Simulation summary

Br2 Cl1 In2 Na1 in No. 139
functional: PET-MAD-S 1.6 (machine-learned potential)
remark: doubtful: the cell is unstable against strain in DFT
c$_{11}$: 26.03 GPa
c$_{12}$: 17.87 GPa
c$_{13}$: 7.06 GPa
c$_{33}$: 20.55 GPa
c$_{44}$: -4.66 GPa

Hf3 In1 N1 in No. 221
functional: PBEsol
c$_{11}$: 160.2 GPa
c$_{12}$: 160.3 GPa
c$_{44}$: 17.31 GPa

Mo1 N1 Nb1 in No. 129
functional: r²SCAN
lattice parameter a: 3.091 Å
c-axis length: 7.797 Å
volumetric mass density: 9.045 g/cc
average nearest-neighbor distance: 2.169 Å
smallest first-neighbour distance of nitrogen: 2.152 Å
maximum first-shell bond length around nitrogen: 2.277 Å
experimental value: a = 3.095, c = 7.799 Å

As2 Ga4 P1 Sb1 in No. 82
functional: SevenNet-0+D3(BJ) (machine-learned potential)
enthalpy of formation: -0.26 eV atom⁻¹

Cr3 N1 in No. 182
functional: PBEsol
enthalpy of formation: -0.37 eV atom⁻¹

Ac1 F2 I1 in No. 164, -2.4% [1$\bar{1}$00] uniaxial strain
functional: HSE06+D3(BJ)
calculated minimum direct band gap: 5.233 eV
energy relative to the unstrained structure: 3.945 meV atom⁻¹
tension-positive uniaxial stress: -2.308 GPa

N3 Sc1 Ti2 in No. 164
functional: r²SCAN
ρ × λ parallel to the c axis: 19.83 10⁻¹⁶ Ω m²

Cs1 Li1 O4 Os1 in No. 82
functional: r²SCAN
remark: doubtful
static dielectric constant: 5.2

Ca2 Ga1 Pd3 in No. 166
functional: HSE06
calculated bandgap energy: 0.00 eV

B1 Ga1 Li2 O4 in No. 82
functional: PBEsol
G$_{H}$: 66.28 GPa
VRH Young's modulus: 167.8 GPa
c$_{11}$: 196.1 GPa
c$_{12}$: 52.08 GPa
c$_{13}$: 105.3 GPa

L12 TiPd$_{3}$, -3% [111] uniaxial strain
functional: HSE06
calculated bandgap energy: 0.00 eV

Hf1 Ir2 in No. 65
functional: HSE06
remark: without LO-TO splitting
ω$_{max}$(Γ): 190 cm⁻¹

B2 N1 P1 in No. 26
functional: rSCAN
hole conductivity effective mass (directional harmonic mean): 0.305 m0

Pt2Si in I4/mmm, +1.2% biaxial strain in the (100) plane
functional: PET-OMAD-S (machine-learned potential)
remark: doubtful
energy relative to the unstrained structure: 2.687 meV atom⁻¹
mean in-plane stress σ$_{∥}$ (positive = tensile): 2.281 GPa

Au4 Ba1 Pt1 in No. 65
functional: PBEsol
enthalpy of formation: -0.48 eV atom⁻¹

Mg1 Se1 Te4 Zn4 in No. 160, at a pressure of 1 GPa
functional: PBEsol
calculated bandgap energy: 0.79 eV

Ba1 Hg1 In1 Pd1 in No. 160
functional: LDA
enthalpy of formation: -0.53 eV atom⁻¹

LT-TiPtGe
functional: LDA
calculated minimum direct band gap: 1.811 eV

C1 Mo1 V1 in No. 11
functional: PET-OMat-S (machine-learned potential)
G$_{H}$: 115.2 GPa
VRH Young's modulus: 295.4 GPa
Poisson's ratio (Voigt–Reuss–Hill average): 0.282
polycrystalline longitudinal sound velocity: 7.143 km s⁻¹
polycrystalline transverse sound velocity: 3.932 km s⁻¹
Debye characteristic temperature from elastic data: 573.0 K

La4Au3Li in P4/mmm
functional: LDA
calculated bandgap energy: 0.00 eV

As1 Ca2 Mg2 P2 Sb1 Sr2 in No. 8
functional: r²SCAN
mean atomic volume: 26.8 Å^3/atom

HfPbGe2O8 in Pmmm, on the lattice of HfSnGe2O8
functional: PBEsol
calculated bandgap energy: 0.80 eV

Ag1 Ni1 Sc1 Sn1 in No. 216
functional: vdW-DF3-opt1
mean atomic volume: 16.8 Å^3/atom

ordered Ti$_{3}$Te$_{0.5}$Se$_{1.5}$ in No. 38
functional: rVV10
enthalpy of formation: -0.77 eV atom⁻¹